{"compound": "Ga₂Al₃PAs₄", "space_group": "R3m", "system": "Be at the Al position (site 2 of 3), site fraction 1/21", "method": "PBEsol", "ΔE_sub [eV]": 1.1}
{"compound": "(101̄0)-oriented TiRu₃Al₂ surface", "space_group": "P3̄m1", "system": "11.1 Å thick", "method": "AM05", "workfunction [eV]": 4.2}
{"compound": "M-type LuTaO4", "space_group": "C2/c", "system": "Mn substituting for Lu, 1 in 4", "method": "MS-B86bl", "remark": "doubtful: it includes the strain energy of another functional's geometry", "ΔE_sub [eV]": 6.0}
{"compound": "1T-VSe2", "space_group": "P-3m1", "method": "r2SCAN+D3(BJ)", "DOS near E_F (about ±0.4 eV) [states/eV per atom]": 0.587, "spin polarization P close to the Fermi level [%]": 79.42, "largest local magnetic moment (spin contribution) [μB]": 1.371}
{"compound": "TiAlMo₁₂", "space_group": "P2/m", "method": "PBEsol", "mean atomic volume [Å³ per atom]": 15}
{"compound": "Ta₅W₃", "space_group": "R32", "method": "PBEsol", "mean atomic volume [Å³ per atom]": 17}
{"compound": "MgCd₅Te₆", "space_group": "P2", "system": "neutral Mg self-interstitial, 24 atoms/cell", "method": "optB86b-vdW", "largest local magnetic moment (spin contribution) [μB]": 0.000}
{"compound": "(112̄0)-oriented SrMg₂Rh surface", "space_group": "R3m", "system": "11.5 Å thick", "method": "PBEsol", "surface energy per unit area [J m⁻²]": 0.8}
{"compound": "Ni₃In₇", "space_group": "Im3̄m", "method": "PBEsol", "DOS near E_F (about ±0.4 eV) [states/eV per atom]": 0.290}
{"compound": "La₂Pt₄CuSi₃", "space_group": "C222", "system": "Zn at the Pt position (site 1 of 3), site fraction 1/12", "method": "PBEsol", "DOS near E_F (about ±0.4 eV) [states/eV per atom]": 0.482}
{"compound": "Ir2Sn", "space_group": "Pnma", "method": "HSE06", "mean atomic volume [Å³ per atom]": 16}
{"compound": "NaSrVF₆", "space_group": "P312", "method": "r²SCAN", "lattice parameter a [Å]": 5.514, "c-axis length [Å]": 5.074}
{"compound": "Y₆Si₂SbTe₃", "space_group": "P1̄", "method": "optB88-vdW", "DOS near E_F (about ±0.4 eV) [states/eV per atom]": 0.257}
{"compound": "Rb₂HgO₂", "space_group": "I4/mmm", "system": "Cd at the Hg position, site fraction 1/9", "method": "TASK", "computed maximum bandgap in the neighbourhood of the Fermi energy [eV]": 3.558, "computed electronic gap between occupied and empty levels [eV]": 3.558}
{"compound": "Cu2ZnAlTe4", "space_group": "Fmm2", "method": "PBEsol", "mean atomic volume [Å³ per atom]": 27}
{"compound": "Sn₂GeTe₂Se₂", "space_group": "C2/m", "method": "PET-OMAD-S (machine-learned potential)", "compression modulus [GPa]": 45}
{"compound": "(001)-oriented Ti₂IrGe₂ surface", "space_group": "C2/m", "system": "8.4 Å thick", "method": "PBEsol", "DOS near E_F (about ±0.2 eV) [states/eV per atom]": 0.639}
{"compound": "MnAu3", "space_group": "P63/mmc", "method": "PBEsol+DMFT", "remark": "not the ground state", "largest paramagnetic-state d-shell local moment at long times [μB]": 3.914, "largest instantaneous d-shell moment m_inst [μB]": 3.991}
{"compound": "TiNi8", "space_group": "I4/mmm", "method": "SevenNet-0 (machine-learned potential)", "mean atomic volume [Å³ per atom]": 11}
{"compound": "PtSbAs", "space_group": "P213", "system": "(001) surface, 12.4 Å film", "method": "N12-SX", "computed band gap [eV]": 0.4}
{"compound": "(110)-oriented Mn₂FeGa surface", "space_group": "F4̄3m", "system": "4.0 Å thick", "method": "PBEsol+DMFT", "largest paramagnetic-state d-shell local moment at long times [μB]": 3.406, "largest instantaneous d-shell moment m_inst [μB]": 3.599}
{"compound": "Mg₄Cd₂Y₃Ag₃", "space_group": "Imm2", "method": "HSE06", "DOS near E_F (about ±0.4 eV) [states/eV per atom]": 0.391, "energy of mixing ΔE_mix (reference states: Mg₂YAg and Cd₂YAg, both in space group F4̄3m) [meV per atom]": 10.30}
{"compound": "CaSc4Pd5", "system": "(110) film, about 9 Å thick (on the ordered crystal's own axes), with Ba for the outermost Ca", "method": "HSE12s", "workfunction [eV]": 3.0}
{"compound": "HHgOF", "space_group": "P2₁2₁2₁", "system": "Zn at the Hg position, site fraction 1/8", "method": "r2SCAN+rVV10", "computed maximum bandgap in the neighbourhood of the Fermi energy [eV]": 1.579, "computed electronic gap between occupied and empty levels [eV]": 1.579}